First-principles data

Mg₃ScN₃ [R3̄] by r²SCAN => magnetic moment 0.00 Bohr magnetons per atom
V₂O₅ [I4₁] by r²SCAN+U => crystallographic density Dx 1.84 g/cc, decomposition energy (negative if stable) 50 meV/atom; vs measured: V2O5 (Pmmn): density = 3.36 g/cm³ (293 K)